{"compound": "tetragonal Al4C2SeS", "space_group": "I-4, no. 82", "method": "HSE06 with spin-orbit coupling", "coefficient of the k-linear term in the conduction-band-edge spin splitting calculated with HSE06 [eV Å]": 0.01, "Rashba character of the spin texture around the conduction band minimum in HSE06 [%]": 0.00, "valence-band-edge valley splitting calculated with HSE06 [meV]": 0.000, "offset of the smallest direct gap above the band gap from the HSE06 hybrid functional with spin-orbit interaction [eV]": 0.00}
{"compound": "monoclinic In3AsP2", "space_group": "Cc, no. 9", "method": "HSE06 with spin-orbit coupling", "coefficient of the k-linear term in the conduction-band-edge spin splitting calculated with HSE06 [eV Å]": 0.01, "Rashba character of the spin texture around the conduction band minimum in HSE06 [%]": 0.00, "valence-band-edge valley splitting calculated with HSE06 [meV]": 0.000, "offset of the smallest direct gap above the band gap from the HSE06 hybrid functional with spin-orbit interaction [eV]": 0.00}